Task: estimate the PET-OMat-S (machine-learned potential) result for WMnGaC (P6̄m2).
Answer: elastic stiffness constant C44 105.7 GPa, Poisson's ratio νH in the Hill approximation 0.294, aggregate compressional wave velocity VP 5.269 km s⁻¹, vt (polycrystal) 2.846 km s⁻¹ and θD from the mean sound velocity 410.0 K

Q: What does DFT-LDA give for Co₂Sn₃Pb (Pn3̄m) (remark: doubtful)?
A: The average DOS within approximately ±0.4 eV of the Fermi level is 0.715 states/eV per atom.

Task: estimate the PBEsol+DMFT result for Mn₄Pd₄Ni (I4/mmm).
Answer: highest long-lived on-site d-electron moment in the paramagnetic (PM) phase 3.813 μB and largest unscreened (instantaneous) d-shell local moment 3.922 μB

Q: What does G0W0+BSE give for Sr₂Ti₃O₈ (C2/m)?
A: The binding energy of the first direct exciton is 0.998 eV, the first bright exciton energy EX is 4.072 eV and the BSE refractive index at 589 nm is 2.134.